We ran r2SCAN meta-GGA on Li3YPt2 (C2/m) and found that its shear modulus is 22 GPa and its Young's modulus is 60 GPa.
When chalcopyrite zinc germanium phosphide is calculated with r2SCAN meta-GGA, the shear modulus is 55 GPa and the Young's modulus is 136 GPa.
When SrCa2WN4 (Pbca) is calculated with r2SCAN meta-GGA, the shear modulus is 40 GPa and the Young's modulus is 103 GPa.
When Co2Nb4Te13 (C2/m) is calculated with r2SCAN+rVV10, the shear modulus is 16 GPa and the Young's modulus is 42 GPa.
When Ag8Cu8Zn8Sn7ReSe32 (I-4) is calculated with r2SCAN+rVV10, the shear modulus is 19 GPa and the Young's modulus is 53 GPa.
When Ga2BiSb (I-42d) is calculated with r2SCAN+rVV10, the shear modulus is 30 GPa and the Young's modulus is 75 GPa.
We ran r2SCAN+rVV10 on Na2Au3Zn (R-3m) and found that its shear modulus is 30 GPa and its Young's modulus is 81 GPa.
When Hf2Pd3Cu (P4mm) is calculated with r2SCAN meta-GGA, the shear modulus is 65 GPa and the Young's modulus is 173 GPa.
When NiTh4S3 (I4/mmm) is calculated with r2SCAN+rVV10, the shear modulus is 53 GPa and the Young's modulus is 136 GPa.
We ran r2SCAN meta-GGA on YNiBiO (P4/nmm) and found that its shear modulus is 21 GPa and its Young's modulus is 57 GPa.
We ran r2SCAN meta-GGA on PtSc7B24O48 (P1) and found that its shear modulus is 28 GPa and its Young's modulus is 70 GPa.
We ran r2SCAN meta-GGA on Co9Ge4B2 (I-42m) and found that its shear modulus is 94 GPa and its Young's modulus is 245 GPa.
When Ag2HgGeTeS3 (Cm) is calculated with r2SCAN+rVV10, the shear modulus is 15 GPa and the Young's modulus is 40 GPa.
When Li4CrO5 (P-1) is calculated with r2SCAN meta-GGA, the shear modulus is 58 GPa and the Young's modulus is 138 GPa.
We ran r2SCAN meta-GGA on ZrMnNi (Amm2) and found that its shear modulus is 75 GPa and its Young's modulus is 188 GPa.
We ran r2SCAN+rVV10 on GaAlP2 (R3m) and found that its shear modulus is 54 GPa and its Young's modulus is 135 GPa.
When Cs4InI5 (R-3m) is calculated with r2SCAN+rVV10, the shear modulus is 8 GPa and the Young's modulus is 21 GPa.
When In4SbS3 (I4/mmm) is calculated with r2SCAN+rVV10, the shear modulus is 27 GPa and the Young's modulus is 71 GPa.
We ran r2SCAN+U on BaW2O6 (C2/m) and found that its shear modulus is 32 GPa and its Young's modulus is 87 GPa.
We ran r2SCAN meta-GGA on YCoNi (Imma) and found that its shear modulus is 35 GPa and its Young's modulus is 96 GPa.
We ran r2SCAN meta-GGA on Li7Ti11O24 (C2/m) and found that its shear modulus is 70 GPa and its Young's modulus is 178 GPa.
When Hg8Cd23ReTe32 (P-42m) is calculated with r2SCAN+rVV10, the shear modulus is 13 GPa and the Young's modulus is 36 GPa.
When spinel magnesium orthogermanate is calculated with r2SCAN+rVV10, the shear modulus is 110 GPa and the Young's modulus is 274 GPa. In experiments on it, the shear modulus is 110 GPa (spinel, single crystal, 298 K).
When Ca2Pt2Zn (Immm) is calculated with r2SCAN meta-GGA, the shear modulus is 37 GPa and the Young's modulus is 98 GPa.